Computed values

| Crystal | Case | Method | Remark | Result |
|---|---|---|---|---|
| the aqueous equilibrium [SnCl3(H2O)3]⁺ + Cl⁻ ⇌ [SnCl4(H2O)2] + H2O | - | ωB97M-V/SMD//B3LYP-D4 with 12 explicit outer waters | this method missed its lab check; the method's mean absolute error on like measurements is 1.8 log units | base-10 logarithm of the binding constant K at 25 °C -0.6; Δ_rG° at 25 °C 3.5 kJ mol⁻¹ |
| complexation equilibrium [Cu(H2O)4]⁺ + CH3S⁻ ⇄ [Cu(CH3S)(H2O)2] + 2 H2O in water | ligand, in any protonation state: methanethiolate | ωB97M-V/SMD//B3LYP-D4 with 12 explicit outer waters | this method missed its lab check; the method's mean absolute error on like measurements is 1.8 log units; a structure keeps a stray imaginary mode | base-10 logarithm of the binding constant K at 25 °C 10.8; Δ_rG° at 25 °C -61.8 kJ mol⁻¹ |
| displacement of 2 H2O from [Cu(H2O)6]²⁺(aq) by C3H5O3⁻(aq) to form [Cu(C3H5O3)(H2O)4]⁺(aq) | ligand, in any protonation state: L-lactate | r²SCAN-D4/SMD//B3LYP-D4 with 12 explicit outer waters | the same calculation in ωB97M-V/SMD missed its lab check; the method's mean absolute error on like measurements is 1.9 log units | base-10 logarithm of the binding constant K at 25 °C 4.9 |
| ligand exchange reaction [Zn(H2O)6]²⁺ + C2H3N → [Zn(C2H3N)(H2O)5]²⁺ + H2O in water | ligand, in any protonation state: acetonitrile | r²SCAN-D4/SMD//B3LYP-D4 with 12 explicit outer waters | the same calculation in ωB97M-V/SMD missed its lab check; the method's mean absolute error on like measurements is 1.9 log units | base-10 logarithm of the binding constant K at 25 °C 1.6 |
| complexation reaction [VCl5(H2O)] + Cl⁻ ⇌ [VCl6]⁻ + H2O in aqueous solution | - | ωB97M-V/SMD//B3LYP-D4 with 12 explicit outer waters | this method missed its lab check; the method's mean absolute error on like measurements is 1.8 log units; a species often fell apart among outer waters | base-10 logarithm of the binding constant K at 25 °C -4.3; Δ_rG° at 25 °C 24.6 kJ mol⁻¹ |
| the aqueous equilibrium [ScF4(H2O)2]⁻ + F⁻ ⇌ [ScF5(H2O)]²⁻ + H2O | - | r²SCAN-D4/SMD//B3LYP-D4 with 12 explicit outer waters | the same calculation in ωB97M-V/SMD missed its lab check; the method's mean absolute error on like measurements is 1.9 log units | base-10 logarithm of the binding constant K at 25 °C 2.1 |
| the aqueous equilibrium [Fe(H2O)6]³⁺ + C2H3N3 ⇌ [Fe(C2H3N3)(H2O)5]³⁺ + H2O | ligand, in any protonation state: 1,2,4-triazole | PBE0-D3(BJ)/SMD//B3LYP-D4 with no outer waters | the same calculation in ωB97M-V/SMD missed its lab check; the method's mean absolute error on like measurements is 8.8 log units | base-10 logarithm of the binding constant K at 25 °C 2.5 |
| ligand exchange reaction [Co(H2O)6]²⁺ + C5H5N → [Co(C5H5N)(H2O)5]²⁺ + H2O in water | ligand, in any protonation state: pyridine | r²SCAN-D4/SMD//B3LYP-D4 with no outer waters | the same calculation in ωB97M-V/SMD missed its lab check; the method's mean absolute error on like measurements is 8.8 log units | base-10 logarithm of the binding constant K at 25 °C 2.3 |